As_Si substitutional defect at the (114) symmetric [1$\bar{1}$0]-tilt grain boundary in C11b WSi$_2$, Si substitutional site, 0.7 Å off the boundary plane, 1 solute/0.82 nm² | r²SCAN (remark: not checked against measurements) | solute segregation energy, referenced to a substitutional site in bulk WSi$_2$ (negative values favour segregation): -0.14 eV